{"compound": "reactant complex of the gas-phase ligand exchange Cu(dmap)2 + BH3 → CuH(dmap) + BH2OCH(CH2N(CH3)2)(CH3)", "system": "doublet; dmap: 1-dimethylamino-2-propoxide", "method": "r2SCAN-D4//ωB97X-D3(BJ)", "remark": "not checked against measurements", "enthalpy at 298 K with respect to the infinitely separated reactants [kJ/mol]": -152.2}
{"compound": "slab model of the monoclinic Hf0.5Zr0.5O2 (111) surface (P21/c, free-standing, 3 cation layers)", "system": "alternating Hf and Zr planes, 4 O per surface per 49 Å² cell replaced by 2 F each", "method": "one-shot HSE06 on r2SCAN+rVV10 orbitals and geometries", "remark": "not checked against measurements; the k-mesh can miss a band edge", "EA (bulk band edge, mean of both faces) [eV]": 5.22}
{"compound": "removal of one fluorine atom from an isolated GaF(OH) molecule to leave Ga(OH)", "method": "r2SCAN-D4//ωB97X-D3(BJ)", "remark": "not checked against measurements", "BDE at 0 K [eV]": 3.40}
{"compound": "[Co(C2H8N2)2(H2O)2]2+ (solvent: water)", "system": "octahedral, quartet, ligand bound by 4 amine N; ligand, in any protonation state: ethylenediamine", "method": "ωB97M-V/SMD//B3LYP-D4 with no outer waters", "highest occupied orbital eigenvalue ε_H [eV]": -9.052, "orbital energy of the possibly diffuse LUMO [eV]": 0.701, "continuum solvation free energy ΔG_solv [kJ/mol]": -788.8, "dipole moment μ about the centre of mass [D]": 0.08}